Simulation summary

monoclinic VNO (space group P2₁/c) | DFT (r2SCAN) | mean bond length between the V site and its 7 nearest neighbours 1.977 angstrom
monoclinic PtV₂S₄Se₂ (space group C2/m) | r²SCAN+D3(BJ) | mean bond length between the V site and its 7 nearest neighbours 2.420 angstrom